DFT results

Within HSE06 hybrid DFT, orthorhombic MnInNO in Pmc2_1 (remark: not the ground state) is found to have a formation energy per atom of -0.79 eV per atom.
cubic CaMgAg4 in F-43m was studied in MACE-MPA-0 (machine-learned potential), where its formation energy per atom equals -0.22 eV per atom.
Sc6Si2TeSe3 in C2 was studied in DFT (PBEsol) (remark: doubtful: it relaxed to a cell whose proportions differ from the given one's by over 8%), where its formation energy per atom equals -1.33 eV per atom.
CaPtAu2 in P4/mmm was studied in DFT (PBEsol), where its formation energy per atom equals -0.57 eV per atom.
tetragonal CdSn4Te5 in I4/mmm was studied in revTPSS (remark: doubtful: it includes the strain energy of another functional's geometry), where its formation energy per atom equals -0.31 eV per atom.
Within DFT-LDA, orthorhombic Cu2MnGeS2Te2 in Fmm2 (remark: doubtful: it includes the strain energy of another functional's geometry) is found to have a formation energy per atom of -0.09 eV per atom.
Within DFT (PBEsol), cubic La3CSn in Pm-3m is found to have a formation energy per atom of -0.50 eV per atom.
orthorhombic LaYSe3 in Fdd2 was studied in DFT (PBEsol), where its formation energy per atom equals -1.89 eV per atom.
WMo in Fd-3m was studied in DFT (PBEsol), where its formation energy per atom equals -0.01 eV per atom.
Within r2SCAN meta-GGA, rhombohedral Ba2Li3Ge in R-3m (remark: doubtful: it relaxed to a cell whose proportions differ from the given one's by over 8%) is found to have a formation energy per atom of -0.14 eV per atom.
trigonal VMo2SiC4 in P3m1 was studied in DFT (PBEsol), where its formation energy per atom equals 0.28 eV per atom.
hexagonal HfPdGa in P-6m2 was studied in PET-OMat-S (machine-learned potential), where its formation energy per atom equals -0.67 eV per atom.